First-principles data

| compound | space group | system | method | result | experiment |
|---|---|---|---|---|---|
| CsMnF₅ | #71 | - | r²SCAN+U | calculated density 4.09 g/cm³; formation energy with respect to competing phases 73 meV per atom | - |
| Ti₄TcSi₃ | #140 | - | r²SCAN | calculated density 5.23 g/cm³; cohesive energy per atom 5.71 eV/atom; density of states at the Fermi energy 0.421 per eV per atom | - |
| CoAl₃ | #136 | - | GGA-PBE | calculated density 3.79 g/cm³; formation energy with respect to competing phases 22 meV per atom; cohesive energy per atom 4.22 eV/atom; density of states at the Fermi energy 0.21 per eV per atom | - |
| Ba₂MgMoO₆ | #164 | - | r²SCAN+U | calculated density 5.49 g/cm³ | - |
| ZrNb₂Fe₃C | #141 | - | r²SCAN | calculated density 7.65 g/cm³; cohesive energy per atom 6.02 eV/atom; density of states at the Fermi energy 0.619 per eV per atom | - |
| KVN₂ | #64 | - | r²SCAN | calculated density 2.87 g/cm³; formation energy with respect to competing phases 21 meV per atom; cohesive energy per atom 4.70 eV/atom | - |
| V₂SiO₄ | #164 | - | r²SCAN | calculated density 4.25 g/cm³; formation energy with respect to competing phases 85 meV per atom; cohesive energy per atom 6.16 eV/atom | - |
| Ce₂ScCo₆ | #164 | - | GGA-PBE | calculated density 8.66 g/cm³; formation energy with respect to competing phases 17 meV per atom; cohesive energy per atom 5.04 eV/atom; density of states at the Fermi energy 1.46 per eV per atom | - |
| Cs4Th3O8 | R-3m | - | GGA-PBE | calculated density 6.40 g/cm³; formation energy with respect to competing phases 146 meV per atom; cohesive energy per atom 5.69 eV/atom | - |
| LaNi₅P₃ | #63 | - | GGA-PBE | calculated density 7.09 g/cm³; formation energy with respect to competing phases -56 meV per atom; cohesive energy per atom 5.10 eV/atom; density of states at the Fermi energy 0.71 per eV per atom | - |
| LuHO | P4/nmm | - | vdW-DF-cx | calculated density 10.79 g/cm³; formation energy with respect to competing phases -38 meV per atom | - |
| Rb₂HgTe₂ | #72 | - | GGA-PBE | calculated density 4.76 g/cm³; formation energy with respect to competing phases -36 meV per atom; cohesive energy per atom 2.08 eV/atom | - |
| Cs2KLuF6 | Fm-3m | - | GGA-PBE | calculated density 4.54 g/cm³; formation energy with respect to competing phases -36 meV per atom; cohesive energy per atom 4.66 eV/atom | - |
| Sb₃C₁₆F₉ | #143 | - | r²SCAN+rVV10 | calculated density 3.23 g/cm³; formation energy with respect to competing phases 90 meV per atom; cohesive energy per atom 5.98 eV/atom | - |
| BaCaLaRuO₆ | #4 | - | r²SCAN | calculated density 5.55 g/cm³; cohesive energy per atom 5.73 eV/atom | - |
| ZnPdF₆ | #148 | - | r²SCAN | calculated density 4.91 g/cm³; formation energy with respect to competing phases -79 meV per atom; cohesive energy per atom 3.26 eV/atom | density = 4.9 g/cm³ (LiSbF6 type, X-ray) |
| Ta₂Ni | #139 | ISPIN = 1 | GGA-PBE | calculated density 14.78 g/cm³; cohesive energy per atom 7.12 eV/atom; density of states at the Fermi energy 1.08 per eV per atom | - |
| NpCu₂Ge₂ | #139 | - | r²SCAN | calculated density 9.85 g/cm³; formation energy with respect to competing phases -106 meV per atom; cohesive energy per atom 4.43 eV/atom; density of states at the Fermi energy 0.26 per eV per atom | - |
| Co₂AsP₅ | #12 | - | r²SCAN | calculated density 4.90 g/cm³; formation energy with respect to competing phases 25 meV per atom; cohesive energy per atom 4.10 eV/atom; density of states at the Fermi energy 0.01 per eV per atom | - |
| Cu₂(CO₃)Br₂ | #5 | - | r²SCAN+rVV10 | calculated density 4.63 g/cm³; formation energy with respect to competing phases 77 meV per atom; cohesive energy per atom 4.27 eV/atom | - |
| Rb₂TeS₂ | #59 | - | r²SCAN+rVV10 | calculated density 3.83 g/cm³; cohesive energy per atom 3.04 eV/atom | - |
| LiCu3SiS4 | P-43m | - | r²SCAN | calculated density 4.04 g/cm³; formation energy with respect to competing phases 99 meV per atom; cohesive energy per atom 3.90 eV/atom | - |
| CaCN₂ | #58 | - | r²SCAN | calculated density 2.41 g/cm³; formation energy with respect to competing phases 20 meV per atom; cohesive energy per atom 5.82 eV/atom | CaCN2 (hexagonal, R-3m): density = 2.29 g/cm³ (298 K) |
| La₂Pt₂InH₂ | #127 | - | r²SCAN | calculated density 9.91 g/cm³; cohesive energy per atom 4.64 eV/atom; density of states at the Fermi energy 0.481 per eV per atom | - |
| ZrIrP | Pnma | - | r²SCAN | calculated density 11.32 g/cm³; formation energy with respect to competing phases -64 meV per atom; cohesive energy per atom 6.65 eV/atom; density of states at the Fermi energy 0.13 per eV per atom | - |
| AuI2 | C2/c | - | r²SCAN | calculated density 5.89 g/cm³; formation energy with respect to competing phases 14 meV per atom; cohesive energy per atom 2.05 eV/atom | - |
| TiNb₂S₆ | #8 | - | optB86b-vdW | calculated density 4.07 g/cm³; formation energy with respect to competing phases 87 meV per atom; density of states at the Fermi energy 0.79 per eV per atom | - |
| KCuZnTe₂ | #119 | - | r²SCAN | calculated density 5.15 g/cm³; formation energy with respect to competing phases 37 meV per atom; cohesive energy per atom 2.78 eV/atom | KCuZnTe2 (tetragonal, I4/mmm): density = 5.172 g/cm³ (calculated from X-ray cell) |
| NaCaY₂F₉ | #173 | - | r²SCAN | calculated density 4.21 g/cm³; formation energy with respect to competing phases -4 meV per atom; cohesive energy per atom 5.70 eV/atom | - |
| Cr₂S₂Cl | #62 | - | r²SCAN+rVV10 | calculated density 3.67 g/cm³; formation energy with respect to competing phases 38 meV per atom; cohesive energy per atom 4.11 eV/atom; density of states at the Fermi energy 0.46 per eV per atom | - |
| KTaS₃ | #4 | - | r²SCAN+rVV10 | calculated density 4.24 g/cm³; cohesive energy per atom 4.99 eV/atom | - |
| Rb₂Zn₂W₃O₁₂ | #146 | - | r²SCAN | calculated density 5.46 g/cm³; formation energy with respect to competing phases 54 meV per atom; cohesive energy per atom 5.46 eV/atom | - |